Formula, Space group, Functional, Ta 5d partial density of states at the Fermi level per eV per Ta atom, Ni 3d partial density of states at the Fermi level per eV per Ni atom, Sn 5s partial density of states at the Fermi level per eV per Sn atom, Sn 5p partial density of states at the Fermi level per eV per Sn atom
Ta2Ni9Sn, #123, r²SCAN, 0.50, 0.35, 0.011, 0.55